Formula & System & Theory & Remark & Formation energy in charge state +1 [eV] \\
\hline
F on O's site in amorphous In-Ga-Zn oxide (In:Ga:Zn = 1:3:6) & at an O site originally bonded to Ga at 1.93 Å, Zn at 1.96 Å, Zn at 1.99 Å, Zn at 2.05 Å, Fermi level at the conduction band minimum, against ½F2 and ½O2 & hybrid DFT (HSE06) & a learned potential made the glass; not checked against measurements; one site in one model; includes a lasting rearrangement of the glass & -0.96 \\